Computed values

crystal, symmetry, system, theory, remark, result
InGaZnO4 in the amorphous phase, -, "Zn atom (bonded to 4 O; 3.06 Å from the defect) at an O vacancy holding one H (charge -1; as H on metal; the missing O was bonded to 3 In; nearest metals In at 1.7 Å, In at 1.8 Å, In at 2.2 Å, Zn at 3.1 Å and In at 3.2 Å)", r²SCAN, "not checked against measurements; a learned potential made the glass; it may ionize in a larger cell; metals trap two of the electrons, and in HSE06 such forms are almost never as stable as charge +1; without the cell's charged background, about 0.2 eV higher per unit of positive charge; with the core hole its sign may differ", initial-state contribution to the Zn 1s binding energy shift from the average over Zn atoms in the defect-free film 0.07 eV; defect-induced initial-state shift in the Zn 1s binding energy of the same atom -0.02 eV
Ir, Fm-3m, "step along [1-12] on the (110) surface, unreconstructed, one layer high, from the vicinal (5 3 -1) surface with terraces 4.4 Å wide", r²SCAN+rVV10 on rescaled PBEsol geometries, this method missed its lab check, ledge formation energy per edge repeat unit 347 meV; step formation energy β per unit length 73.7 meV/Å
C-on-Si substitutional center near the interface of SiO2 with the polar basal planes of 4H-SiC, -, "0.9 Å into the amorphous SiO2 from interface 2, the C face, (000-1), of 4H-SiC against SiO2, at a site bonded to 1 C + 3 O", HSE06, one site in one model; one charge is only metastable; this method missed its lab check; includes rebonding, "total mass-weighted displacement, 0/-2 7.1 amu^½ Å"
"In_6 on Si(111) terminated with 1 ML CH3, counted as one CH3 per top Si atom", -, prior to any reaction with the substrate, PBEsol, the same calculation in r2SCAN+rVV10 missed its lab check; may include a change of the surface itself, E_upright/heaped − E_flat -0.38 eV